Calculated properties

We ran r2SCAN ΔSCF on r2SCAN+rVV10 geometries on an F atom (bonded to C; one of 2 alike) of intact adsorbed CF2 on clean Si-Co-Si trilayer-terminated CoSi2(111) (adsorption density 0.91 nm⁻²) (remark: not checked against measurements; at best metastable, as a reacted form is lower) and found that its F 1s core-level shift (CLS) from F bound to C in gas-phase CF2 after conversion to the vacuum scale by adding the adsorbate-free surface's work function is -4.61 eV, its initial-state contribution to the fluorine 1s chemical shift from fluorine bonded to carbon in CF2 vapour, corrected by adding the adsorbate-free substrate's work function is -1.09 eV and its final-state term of ΔBE(F 1s) vs. F bonded to C in gas-phase CF2, after adding the work function Φ of the adsorbate-free surface is -3.52 eV.
When the aqueous [Ni(OH)3(H2O)3]⁻ ion (distorted octahedral, triplet) is calculated with B3LYP-D4/C-PCM with no outer waters, the min. bond length (Ni-OH) is 2.024 Å, the max. nickel–hydroxide bond length r(Ni–OH) is 2.034 Å, the shortest Ni–OH2 bond length is 2.214 Å and the longest Ni–O(aqua) distance is 2.279 Å.